Calculated properties

| Formula | Symmetry | Method | Result |
|---|---|---|---|
| ordered ScHf$_{1.5}$Zr$_{0.5}$N$_{3}$ | C2/m, No. 12 | DFT-r2SCAN | imaginary dielectric function ε$_{2}$ (interband only) at 3 eV 1.2; imaginary dielectric function ε$_{2}$ (interband only) at 5 eV 4.5 |
| Ba4BiP | P4/mmm | r²SCAN+rVV10 | imaginary dielectric function ε$_{2}$ (interband only) at 0.5 eV 12; imaginary dielectric function ε$_{2}$ (interband only) at 0.75 eV 3.5; imaginary dielectric function ε$_{2}$ (interband only) at 1 eV 2.9; imaginary dielectric function ε$_{2}$ (interband only) at 1.25 eV 2.5; imaginary dielectric function ε$_{2}$ (interband only) at 1.5 eV 4.3; imaginary dielectric function ε$_{2}$ (interband only) at 2 eV 4.1 |
| Pd$_{4}$CuAgAu$_{2}$ | P4/mmm, No. 123 | DFT-r2SCAN | imaginary dielectric function ε$_{2}$ (interband only) at 0.5 eV 61; imaginary dielectric function ε$_{2}$ (interband only) at 0.75 eV 34; imaginary dielectric function ε$_{2}$ (interband only) at 1 eV 28; imaginary dielectric function ε$_{2}$ (interband only) at 1.25 eV 24; imaginary dielectric function ε$_{2}$ (interband only) at 1.5 eV 20; imaginary dielectric function ε$_{2}$ (interband only) at 2 eV 16 |
| HfTiFeIr | F-43m | DFT-r2SCAN | imaginary dielectric function ε$_{2}$ (interband only) at 3 eV 16; imaginary dielectric function ε$_{2}$ (interband only) at 5 eV 16 |
| CaCu$_{6}$Ga$_{6}$ | Immm, No. 71 | DFT-r2SCAN | imaginary dielectric function ε$_{2}$ (interband only) at 3 eV 14; imaginary dielectric function ε$_{2}$ (interband only) at 5 eV 7.0 |
| ZnInSn | P-1 | DFT-r2SCAN | imaginary dielectric function ε$_{2}$ (interband only) at 0.5 eV 137; imaginary dielectric function ε$_{2}$ (interband only) at 0.75 eV 106; imaginary dielectric function ε$_{2}$ (interband only) at 1 eV 72; imaginary dielectric function ε$_{2}$ (interband only) at 1.25 eV 54; imaginary dielectric function ε$_{2}$ (interband only) at 1.5 eV 43; imaginary dielectric function ε$_{2}$ (interband only) at 2 eV 23 |
| CaPd$_{4}$Ag$_{2}$ | I4/mmm, No. 139 | DFT-r2SCAN | imaginary dielectric function ε$_{2}$ (interband only) at 3 eV 12; imaginary dielectric function ε$_{2}$ (interband only) at 5 eV 4.8 |
| Pb$_{4}$ZrSb$_{3}$O$_{13}$ | R3m, No. 160 | DFT-r2SCAN | imaginary dielectric function ε$_{2}$ (interband only) at 3 eV 0.20; imaginary dielectric function ε$_{2}$ (interband only) at 5 eV 4.1 |